4H silicon carbide (101̄0) on top of CsAgO(100) [I4/m] / r2SCAN+rVV10 with HSE06 band edges / E_v(film) - E_v(substrate): 0.17 eV / E_c(film) - E_c(substrate): 0.58 eV